Calculated properties

According to rVV10, ordered InSe0.5S0.5 (P63mc, #186) (remark: doubtful: the gap is so narrow that the bands may be inverted) has a hole effective mass mh* harmonically averaged over directions of 0.162 m_0.
At the GGA-PBEsol level, Zn at the B position (next to 4 As) in InB2PAs2 (P3m1) (1 out of 8) shows a substitutional energy of -0.38 eV.
At the LDA level, the Pb_Al defect (site 4 of 5) in GaAl5As6 (Cm, #8) (x_Pb = 10%) shows a computed maximum gap around the Fermi energy of 0.311 eV and a computed highest occupied to lowest unoccupied eigenvalue gap of 0.000 eV.
At the PET-OMat-S (machine-learned potential) level, chalcopyrite copper aluminium ditelluride(110) surface (film thickness 4.3 Å) shows a surface energy per unit area of 0.28 J m⁻².
According to PET-OMAD-S (machine-learned potential), InGaAlAs3(100) surface (Imm2, #44) (film thickness 4.1 Å) has a surface energy per unit area of 0.56 J m⁻².
According to LDA, the Ga_Si defect in ordered Sn0.25Si0.25Ge0.5 (P-4m2, #115) (x_Ga = 25%) has a DOS within ~0.4 eV of EF of 0.194 states/eV per atom.
At the SevenNet-0 (machine-learned potential) level, MoNi(101) surface (P4/mmm, #123) (film thickness 8.6 Å) shows a surface energy per unit area of 2.14 J m⁻².
According to GGA-PBEsol, the N_O defect (site 2 of 4) in orthorhombic lanthanum orthotantalate (1 of 16 replaced) has a total magnetization of the cell of 1 μ_B.
At the GGA-PBE level, ordered Cd0.5Zn0.5Se(11-20) surface (R3m, #160) (film thickness 4.2 Å) shows an IP of 5.82 eV.
According to HSE06, ordered Hf0.5Ti0.5O2(100) surface (I-4m2, #119) (film thickness 9.7 Å) has a computed bandgap of 3.84 eV. In the lab, Hf0.5Ti0.5O2 (orthorhombic, Pbcn) shows an optical gap of 3.42 eV (nanostructure, nanocrystalline sputtered film, allowed indirect transition, optical transmission).
At the HSEsol level, the (110) surface of ZnSnSb2 (I-42d) (8.9 Å film) shows a computed lowest direct bandgap of 1.065 eV. In the lab, bulk ZnSnSb2 (chalcopyrite, I-42d) shows a band gap of 0.4 eV (298 K).
According to GGA-PBEsol, HfZrPbSiO8 (I-4m2, #119) (remark: doubtful: the cell and its end members may not have kept one structure) has an enthalpy of mixing ΔH_mix from the I-4m2 end members Zr2PbSiO8 and Hf2PbSiO8 of -1.492 meV atom⁻¹.
At the PBEsol+SOC level, the (110) surface of MoGeSi (I4mm) (4.6 Å film) shows a vacuum work function of 4.37 eV.
At the GGA-PBE level, ZrTi2V2N5 (Immm, #71) shows a formation energy per atom of -1.39 eV per atom.
According to r²SCAN, the N_i^{0} defect in NiCuAl (P3m1, #156) (periodic cell with 27 atoms) has a maximum host-atom displacement of 0.142 Å.
According to LDA, a neutral O vacancy in beta-MnO2 (P42/mnm) (24-atom cell) has a DOS within ~0.4 eV of EF of 0.324 states/eV per atom, a total magnetization of the cell of 0.099 μ_B and a maximum local spin moment of 3.211 μ_B.
At the HSE06 level, a sheet of GeSnSTe (Amm2) (2 layers) shows a computed lowest direct bandgap of 0.526 eV.
At the MACE-MPA-0 (machine-learned potential) level, MnFeNi(110) surface (I4mm, #107) (film thickness 6.9 Å) shows a surface energy per unit area of 2.31 J m⁻².
According to r²SCAN+D4, the I_Te defect in BiSbSe2Te (R3m, #160) (1 of 7 replaced) (remark: doubtful: it includes the strain energy of another functional's geometry) has a substitutional energy of 0.21 eV.
According to LDA, a sheet of ZrTiS6 (Pm) (1 layer) has a computed lowest direct bandgap of 0.489 eV.
At the HSE06@PBE level, ordered MgS0.5Se0.5(11-20) surface (P3m1, #156) (film thickness 8.3 Å) shows an E_vac − E_CBM of 3.05 eV.
According to WC, CoFe(100) surface (Cmmm, #65) (film thickness 6.9 Å) has a net spin moment of 2.25 μB/atom.
At the GGA-PBE level, HfPtSi2(100) surface (Pmn21, #31) (film thickness 6.2 Å) shows a surface energy per unit area of 1.11 J m⁻².
According to LDA, the V_Cl^{0} defect in CsRbFCl (P4mm, #99) (periodic cell with 32 atoms) has a computed maximum gap around the Fermi energy of 3.816 eV and a computed highest occupied to lowest unoccupied eigenvalue gap of 0.000 eV.